First-principles data

Ge2Te3 [C2]; r2SCAN+rVV10; modulus of rigidity: 9 GPa; elastic modulus (E): 23 GPa
hexagonal Laves phase ReBe2 (20-21); r²SCAN; surface energy γ: 3.23 J/m2